First-principles data

[r2SCAN] am-InGaZnO4, O atom (bonded to 1 Ga and 2 Zn; to 1 In, 1 Ga and 2 Zn without the defect; 3.24 Å from the defect) at an O vacancy holding two H (charge +2; as one H on metal and a hydroxyl; the missing O was bonded to 3 In and 1 Zn; nearest metals In at 1.8 Å, Zn at 2.0 Å, In at 2.4 Å, In at 2.6 Å and Ga at 3.5 Å) (remark: not checked against measurements; a learned potential made the glass; includes a lasting rearrangement of the glass; without the cell's charged background, about 0.2 eV higher per unit of positive charge; with the core hole its sign may differ): O 1s binding energy shift without final-state effects, relative to the O average in the defect-free film = 0.21 eV, O 1s BE shift (initial state only, same atom, defective minus pristine) = -0.27 eV